Calculated properties

orthorhombic BrClCo (space group I212121, orthorhombic) | a study of an altermagnet's splitting in HSE06 (with r²SCAN+U's k-mesh correction) (remark: from a coarse k-mesh) | average altermagnetic spin splitting (HSE06) 0.062 eV
monoclinic Fe2GaMnO12Y4 (space group P21/c, monoclinic) | HSE06 | average altermagnetic spin splitting (HSE06) 0.055 eV